Calculated properties

| Crystal | Space group | Case | Functional | E_strained − E_unstrained [meV/atom] | Direction-averaged in-plane stress σ_ip (positive for tension) [GPa] |
|---|---|---|---|---|---|
| monoclinic hafnium oxide | P2_1/c, #14 | +2.4% biaxial strain in the (001) plane | MACE-MPA-0 (machine-learned potential) | 15.91 | 8.792 |
| zinc-blende BP | F-43m | +2.4% biaxial strain in the (001) plane | WC | 15.70 | 8.569 |